Simulation summary

Within r2SCAN+rVV10//rev-vdW-DF2, CoI2 surface species on a CoSi2(111) slab with silicon termination (remark: the same calculation in rev-vdW-DF2 missed its lab check) is found to have an adsorption energy (negative if bound) of -3.50 eV and a formation energy (against Co(s), HI(g) and H2(g)) of -2.98 eV.
Within rev-vdW-DF2, GeH2 adsorbed on the bare (111) facet of Cu (associative (non-dissociative) adsorption at 1.14 nm⁻²) (remark: the same calculation in r2SCAN+rVV10 missed its lab check; at best metastable, as a reacted form is lower in r2SCAN+rVV10) is found to have an adsorption energy (negative if bound) of -2.36 eV.
OH adsorbed on hydroxylated monoclinic HfO2(-111), with 2.3 terminal OH, 2.3 bridging OH and 2.3 H2O per nm² (associative (non-dissociative) adsorption at 0.76 nm⁻²) was studied in RPBE-D3//r2SCAN+rVV10 (remark: not checked against measurements), where its adsorption energy (negative if bound) equals -1.25 eV.
Within r2SCAN+rVV10, Mo(NtBu)2(NMe2)2 adsorbed on Si(100)-(2×1), with one Cl on each dimer atom (coverage 0.42 per nm², intact) (remark: not checked against measurements; the gap nearly closes, so it's sensitive to the cell and method) is found to have an adsorption energy (negative if bound) of -0.61 eV.
Within RPA+rSE@PBEsol//r2SCAN+rVV10, TiCl4 adsorbed on fluorinated wurtzite ZnO(10-10), with 11.9 F per nm² (coverage 0.75 per nm², intact) (remark: not checked against measurements; partly dissociated, with a bond stretched by over 18%; the surface is metastable, as it has a lower form; at best metastable, as a reacted form is lower in r2SCAN+rVV10; a bond of the surface opens) is found to have an adsorption energy (negative if bound) of -2.14 eV.
NMe3 adsorbed on bare Mo(110) (coverage 0.89 per nm², intact) was studied in r2SCAN+rVV10 (remark: this method missed its lab check), where its adsorption energy (negative if bound) equals -1.35 eV.
Within RPBE-D3//r2SCAN+rVV10, SiH2 adsorbed on β-Si3N4(0001) with 6.0 NH2 and 6.0 NH per nm² (coverage 0.67 per nm², intact) (remark: not checked against measurements) is found to have an adsorption energy (negative if bound) of -1.71 eV.
α-cristobalite SiO2(101) (4.9 single silanols per nm²) with adsorbed SiF4 (associative (non-dissociative) adsorption at 0.61 nm⁻²) was studied in ωB97M-V//r2SCAN+rVV10 (remark: the same calculation in r2SCAN+rVV10 missed its lab check), where its adsorption energy (negative if bound) equals -0.34 eV.
benzene adsorbed on bare TiN(100) (associative (non-dissociative) adsorption at 0.86 nm⁻²) was studied in vdW-DF2 (remark: the same calculation in r2SCAN+rVV10 missed its lab check), where its adsorption energy (negative if bound) equals -0.52 eV.
SiF4 on clean Si0.5Ge0.5(100)-p(2×2) with buckled dimers (associative (non-dissociative) adsorption at 0.82 nm⁻²) was studied in ωB97M-V//r2SCAN+rVV10 (remark: the same calculation in r2SCAN+rVV10 missed its lab check; one random arrangement of the alloy; at best metastable, as a reacted form is lower in r2SCAN+rVV10), where its adsorption energy (negative if bound) equals -0.36 eV.
H2* on the Si-terminated RhSi(011) surface (MnP structure type, axes b < a < c) was studied in rev-vdW-DF2 (remark: this method missed its lab check), where its adsorption energy (negative if bound) equals -0.05 eV.
Within RPBE//rev-vdW-DF2, Ir(MeCp)(chd) adsorbed on Ir(211) (chd: 1,3-cyclohexadiene) (remark: the same calculation in rev-vdW-DF2 missed its lab check; some starts fell apart, so it may be short-lived) is found to have an adsorption energy (negative if bound) of -1.95 eV and a formation energy (against Ir(s), CH4(g) and H2(g)) of 13.07 eV.
Within ωB97M-V//r2SCAN+rVV10, adsorbed Mo(CO)6 on 4H-SiC(0001):OH with every surface Si site bearing one OH (associative (non-dissociative) adsorption at 1.02 nm⁻²) (remark: not checked against measurements; an idealized termination) is found to have an adsorption energy (negative if bound) of -0.45 eV.
CH3I surface species on a NiSi2(111) slab with silicon termination was studied in optB88-vdW//rev-vdW-DF2 (remark: the same calculation in rev-vdW-DF2 missed its lab check), where its adsorption energy (negative if bound) equals -0.43 eV and its formation energy (against CH4(g), HI(g) and H2(g)) equals 0.20 eV.
SiMe3Cl adsorbed on Ru(0001), with a quarter layer of O in hcp hollows (2×2) (coverage 0.99 per nm², intact) was studied in r2SCAN+rVV10 (remark: not checked against measurements; at best metastable, as a reacted form is lower in r2SCAN+rVV10), where its adsorption energy (negative if bound) equals -1.00 eV.
Within rev-vdW-DF2//r2SCAN+rVV10, the CF4/GaN(10-10) adsorption system with a bare substrate (associative (non-dissociative) adsorption at 1.01 nm⁻²) (remark: not checked against measurements) is found to have an adsorption energy (negative if bound) of -0.20 eV.
Within rev-vdW-DF2//r2SCAN+rVV10, PCl3 adsorbed on bare α-Al2O3(0001) (coverage 0.73 per nm², intact) (remark: not checked against measurements; at best metastable, as a reacted form is lower in r2SCAN+rVV10) is found to have an adsorption energy (negative if bound) of -0.68 eV.
CH3I adsorbed on Al-terminated θ-CuAl2(001) was studied in r2SCAN+rVV10//rev-vdW-DF2 (remark: the same calculation in rev-vdW-DF2 missed its lab check), where its adsorption energy (negative if bound) equals -0.53 eV and its formation energy (against CH4(g), HI(g) and H2(g)) equals 0.20 eV.
Within r2SCAN+rVV10, MeOH adsorbed on hydroxylated anatase TiO2(001), with 4.7 terminal OH per nm² (associative (non-dissociative) adsorption at 0.78 nm⁻²) (remark: not checked against measurements; the real surface's reconstruction is left out) is found to have an adsorption energy (negative if bound) of -0.85 eV.
SiI4/Ge(100)-p(2×2), clean surface with buckled dimers (associative (non-dissociative) adsorption at 0.78 nm⁻²) was studied in r2SCAN+rVV10 (remark: this method missed its lab check; partly dissociated, with a bond stretched by over 18%; at best metastable, as a reacted form is lower in r2SCAN+rVV10), where its adsorption energy (negative if bound) equals -1.75 eV.
Within r2SCAN+rVV10//rev-vdW-DF2, H2* on NiSi(010) (Ni/Si termination, cell with b < a < c) (remark: the same calculation in rev-vdW-DF2 missed its lab check) is found to have an adsorption energy (negative if bound) of -0.20 eV.
Within r2SCAN+rVV10, H2O adsorbed on the bare (111) facet of Rh (associative (non-dissociative) adsorption at 1.01 nm⁻²) (remark: this method missed its lab check) is found to have an adsorption energy (negative if bound) of -0.64 eV.
HfCl4 on amorphous InGaZnO4 with 6.9 OH/nm² (associative (non-dissociative) adsorption at 0.86 nm⁻²) was studied in rev-vdW-DF2//r2SCAN+rVV10 (remark: not checked against measurements; one small patch, and a learned potential made the glass; the surface is metastable, as it has a lower form; a bond of the surface opens), where its adsorption energy (negative if bound) equals -2.57 eV.
Within rev-vdW-DF2//r2SCAN+rVV10, HCl on the hydroxylated (001) facet of monoclinic-phase ZrO2 bearing 7.5 bridging OH nm⁻² (associative (non-dissociative) adsorption at 0.93 nm⁻²) (remark: not checked against measurements; at best metastable, as a reacted form is lower in r2SCAN+rVV10) is found to have an adsorption energy (negative if bound) of -0.34 eV.
SiMe3Cl adsorbed on amorphous Si2N2O with 1.7 NH2, 3.4 OH and 3.4 NH per nm² (associative (non-dissociative) adsorption at 0.85 nm⁻²) was studied in r2SCAN+rVV10 (remark: not checked against measurements; one small patch, and a learned potential made the glass; the surface is metastable, as it has a lower form), where its adsorption energy (negative if bound) equals -0.58 eV.
Within RPBE-D3//r2SCAN+rVV10, MeOH adsorbed on fluorinated bixbyite In2O3(111), with 3.4 bridging F per nm² (associative (non-dissociative) adsorption at 0.56 nm⁻²) (remark: not checked against measurements) is found to have an adsorption energy (negative if bound) of -0.99 eV.
CO adsorbed on hydroxylated bixbyite Y2O3(111), with 3.1 bridging OH per nm² (coverage 0.52 per nm², intact) was studied in rev-vdW-DF2//r2SCAN+rVV10 (remark: not checked against measurements), where its adsorption energy (negative if bound) equals -0.37 eV.
Within optB88-vdW//rev-vdW-DF2, WF6* on Si-terminated t-WSi2(112) (remark: the same calculation in rev-vdW-DF2 missed its lab check) is found to have an adsorption energy (negative if bound) of -1.13 eV and a formation energy (against W(s), HF(g) and H2(g)) of -4.37 eV.
NO adsorbed on Si-terminated PtSi(011) (axes b < a < c) was studied in RPBE//rev-vdW-DF2 (remark: the same calculation in rev-vdW-DF2 missed its lab check), where its adsorption energy (negative if bound) equals -0.83 eV and its formation energy (against NH3(g), H2O(g) and H2(g)) equals 3.27 eV.
adsorbed XeF2 on an isolated S-deficient MoS2 monolayer, one out of every 16 upper-face S atoms being absent (associative (non-dissociative) adsorption at 0.72 nm⁻²) was studied in RPBE-D3//r2SCAN+rVV10 (remark: not checked against measurements; at best metastable, as a reacted form is lower in r2SCAN+rVV10), where its adsorption energy (negative if bound) equals -0.30 eV.